First-principles data

r2SCAN gives BaAu₃Bi₃(0001) surface [P6₃/m] (film thickness 4.8 Å) (remark: doubtful) a density of states within about 0.2 eV of the Fermi level of 0.493 states/eV per atom.

r2SCAN gives a two-dimensional crystal of SnPt₂Se₆ a calculated widest gap near the Fermi level of 1.836 eV and a calculated gap between filled and empty levels of 1.836 eV.

mBEEF gives WMoCr(1 0 0) surface [P4/nmm] (film thickness 6.1 Å) a density of states within about 0.2 eV of the Fermi level of 1.071 states/eV per atom.

PBEsol gives LaYAg₂(1 1 0) surface [Fm3̄m] (film thickness 7.8 Å) a surface energy of 1.0 J/m².

EV93 gives CsCaMnCl₆ [C2] a largest spin moment on one atom of 3.743 μB.

RS-DDH gives Ca substituting for Na in NaAgF₄ [Fmmm] (1 in every 4 substituted) (remark: doubtful: the moment doesn't fit the electron count, so bands are partly filled on this k-mesh) a calculated widest gap near the Fermi level of 4.078 eV, a calculated gap between filled and empty levels of 0.000 eV, a net spin moment of the cell of 0.500 μB and a largest spin moment on one atom of 0.184 μB.

HSE06 gives BaPbF₆(112̄0) surface [R3̄] (film thickness 7.4 Å) a calculated smallest direct gap of 5.828 eV.

HSE06 gives a neutral Al monovacancy in TiRu₄NiAl₂ [R3̄m] (periodic cell with 32 atoms) a density of states within about 0.4 eV of the Fermi level of 0.601 states/eV per atom.

LDA predicts that a neutral Ge monovacancy (site 1 of 7) in ordered Sn₀.₄₃₇₅Ge₀.₄₃₇₅Si₀.₁₂₅ [P3m1] (supercell size: 48 atoms, reference: pure elements) (remark: doubtful: it includes the strain energy of another functional's geometry) has a defect formation energy of 2.4 eV.

r2SCAN predicts that H substituting for O (site 4 of 4) in andalusite (Al₂SiO₅) (1 in every 20 substituted) has a net spin moment of the cell of 1 μB and a largest spin moment on one atom of 0.158 μB.

MS-PBEl predicts that a neutral Mg monovacancy (10-fold site) in Mg₃La₄Co₂ [P2/m] (supercell size: 36 atoms, reference: pure elements) (remark: doubtful: it includes the strain energy of another functional's geometry) has a defect formation energy of 1.3 eV.

BEEF-vdW predicts that Zn substituting for Pt in CrPt₂Au [P4/mmm] (1 in every 16 substituted) has a density of states within about 0.4 eV of the Fermi level of 0.758 states/eV per atom, a spin polarisation near the Fermi level of 75.55 %, a net spin moment of the cell of 27.21 μB and a largest spin moment on one atom of 3.205 μB.

r2SCAN+D3(BJ)-ATM predicts that Au substituting for Cu in Ca2Pt3CuGa4 [P-4m2] (1 in 4) has a substitution energy of -0.5 eV.

r2SCAN predicts that a neutral Zn-on-Rh antisite defect in RhNiZn₂ [P4/mmm] (periodic cell with 32 atoms) has a density of states within about 0.4 eV of the Fermi level of 0.313 states/eV per atom.

revTPSS predicts that ZrV₃Mo₂N₆ [P3m1] has a density of states within about 0.4 eV of the Fermi level of 0.513 states/eV per atom.

TM gives NbGa(0 0 1) surface [I4₁/amd] (film thickness 9.8 Å) (remark: doubtful: it includes the strain energy of another functional's geometry) a surface energy of 2.5 J/m².